First-principles data

Formula  System  Functional  Remark  ΔE$_{seg}$ for the preferred segregation site, vs an interstitial site in bulk MoSi$_2$ (<0 = bound) [eV]
interstitial N at the coincidence interface of tetragonal MoSi2(110) with TiN(001)  solute coverage 1 atom per 1.06 nm², 6:12 coincidence cell, 1.7° rotation, TiN strained 2.7% and -3.8%  RPBE  not checked against measurements; an idealized interface, with no sites tried inside the TiN  -3.38